Calculated properties

compound; case; method; remark; result
F-doped SnO₂ (P42/mnm, 1.56% of O sites substituted, 8.6×10²⁰ cm⁻³); periodically repeated neutral dopants, lattice constants fixed at the undoped r2SCAN values, no SOC; TASK on r²SCAN geometries; not checked against measurements; E_F − E_C 1.027 eV
InP (F-43m) with S on 3.12% of the P sites (6.1×10²⁰ cm⁻³); periodic array of neutral dopants, at the undoped r2SCAN+rVV10 lattice, no spin-orbit coupling; TASK on r²SCAN geometries; not checked against measurements; "Fermi level position above the conduction band edge of the undoped host in the rigid-band approximation (RBA) at the same electron count 0.734 eV; rigid-band DOS at E_F of the host at the same n-type carrier concentration 4e+21 per eV per cm³"
3C-SiC crystal (F-43m) with 1.8×10²¹ phosphorus atoms per cubic centimeter incorporated on 3.7% of its carbon sites; periodically repeated neutral dopants, lattice constants fixed at the undoped r2SCAN values, no SOC; TASK on r²SCAN geometries; not checked against measurements; E_F − E_C 0.743 eV
SnO2 (P42/mnm) with H on 2.08% of the O sites (1.1×10²¹ cm⁻³); periodic array of neutral dopants, at the undoped r2SCAN lattice, no spin-orbit coupling; HSE06 on r²SCAN geometries; not checked against measurements; "Fermi level position above the conduction band edge of the undoped host in the rigid-band approximation (RBA) at the same electron count 1.317 eV; rigid-band DOS at E_F of the host at the same n-type carrier concentration 1.7e+21 per eV per cm³"
P63mc 4H-SiC with 1.56% substitution of C by Sb (7.6×10²⁰ cm⁻³); periodic neutral impurity centers of 3m symmetry, hexagonal site with a first shell of 4 Si, pristine r2SCAN lattice vectors, non-SOC calculation; LAK on r²SCAN geometries; "not checked against measurements; another form is close in energy, and other methods may prefer it; the Fermi level is uncertain"; E_F − E_C 0.293 eV
In2O3 (Ia-3) with Mo on 6.25% of the In sites (1.9×10²¹ cm⁻³); periodic array of neutral dopants, site beside 6 O, at the undoped r2SCAN lattice, site symmetry -3, no spin-orbit coupling; DFT-r2SCAN; "not checked against measurements; another form is close in energy, and other methods may prefer it; dopant states pin the Fermi level, so the carrier count is an estimate"; E_F − E_C 0.528 eV
Si (Fd-3m) with Sb on 0.781% of the Si sites (3.9×10²⁰ cm⁻³); periodic array of neutral dopants, at the undoped r2SCAN lattice, no spin-orbit coupling; HSE06 on r²SCAN geometries; not checked against measurements; height of the Fermi level above the conduction band bottom in the undoped crystal with the same free-electron density and a uniform neutralising background 0.167 eV
GaAs (F-43m) with S on 3.12% of the As sites (6.9×10²⁰ cm⁻³); periodic array of neutral dopants, at the undoped r2SCAN lattice, no spin-orbit coupling; DFT-r2SCAN; "not checked against measurements; the sampled k-points may miss some valleys"; E_F − E_C 0.769 eV
ZnO:Sb (P6₃mc) with [Sb] = 5.9×10²⁰ cm⁻³ (1.39% of Zn sites); regular array of uncharged dopant atoms, r2SCAN-optimized cell of the undoped host, site point group 3m, spin-orbit effects omitted; DFT-r2SCAN; "not checked against measurements; another form is close in energy, and other methods may prefer it"; height of the Fermi level above the conduction band bottom in the undoped crystal with the same free-electron density and a uniform neutralising background 0.872 eV
P-4m2 Si₃Ge with 3.8×10²⁰ As atoms/cm³ occupying 3.12% of the Ge positions; ordered alloy, neutral dopants in a periodic supercell, undoped r2SCAN lattice parameters, without SOC; HSE06 on r²SCAN geometries; not checked against measurements; "Fermi level position above the conduction band edge of the undoped host in the rigid-band approximation (RBA) at the same electron count 0.297 eV; rigid-band DOS at E_F of the host at the same n-type carrier concentration 3e+21 per eV per cm³"
Si3Ge (P-4m2) with Sb on 12.5% of the Ge sites (1.5×10²¹ cm⁻³); ordered alloy, periodic array of neutral dopants, at the undoped r2SCAN lattice, no spin-orbit coupling; LAK on r²SCAN geometries; "not checked against measurements; the sampled k-points may miss some valleys"; height of the Fermi level above the conduction band bottom in the undoped crystal with the same free-electron density and a uniform neutralising background 0.492 eV
SiGe (F-43m) with P replacing 3.7% of the Si atoms (8.7×10²⁰ cm⁻³); ordered alloy, neutral dopants in a periodic supercell, undoped r2SCAN lattice parameters, without SOC; LAK on r²SCAN geometries; not checked against measurements; "Fermi level position above the conduction band edge of the undoped host in the rigid-band approximation (RBA) at the same electron count 0.252 eV; rigid-band DOS at E_F of the host at the same n-type carrier concentration 5.5e+21 per eV per cm³"
InGaZnO₄ (R3m) doped with germanium to 7.7×10²⁰ atoms/cm³ (6.25% of the zinc sites); periodically doped crystal, Ga and Zn segregated by layer, neutral dopants, cell held at the pristine r2SCAN size and shape, no spin-orbit interaction; LAK on r²SCAN geometries; not checked against measurements; "Fermi level position above the conduction band edge of the undoped host in the rigid-band approximation (RBA) at the same electron count 1.387 eV; rigid-band DOS at E_F of the host at the same n-type carrier concentration 2.2e+21 per eV per cm³"
P-4m2 Si₃Ge with 2.5×10²⁰ As atoms/cm³ occupying 0.694% of the Si positions; ordered alloy, periodic array of neutral dopants, site beside 2 Si and 2 Ge, at the undoped r2SCAN lattice, site symmetry mm2, no spin-orbit coupling; DFT-r2SCAN; "not checked against measurements; another form is close in energy, and other methods may prefer it"; "Fermi level position above the conduction band edge of the undoped host in the rigid-band approximation (RBA) at the same electron count 0.253 eV; rigid-band DOS at E_F of the host at the same n-type carrier concentration 2.5e+21 per eV per cm³"
InGaZnO4 (R3m) with H on 1.56% of the O sites (7.7×10²⁰ cm⁻³); crystal with Ga and Zn in separate layers, periodic array of neutral dopants, site beside 1 Ga and 3 Zn, at the undoped r2SCAN lattice, no spin-orbit coupling; DFT-r2SCAN; not checked against measurements; "Fermi level position above the conduction band edge of the undoped host in the rigid-band approximation (RBA) at the same electron count 1.000 eV; rigid-band DOS at E_F of the host at the same n-type carrier concentration 1.5e+21 per eV per cm³"
F-43m InP with [S_P] = 1.2×10²¹ cm⁻³ (6.25% of P sites); regular array of uncharged dopant atoms, r2SCAN+rVV10-optimized cell of the undoped host, spin-orbit effects omitted; DFT-r2SCAN; "not checked against measurements; the sampled k-points may miss some valleys"; height of the Fermi level above the conduction band bottom in the undoped crystal with the same free-electron density and a uniform neutralising background 1.031 eV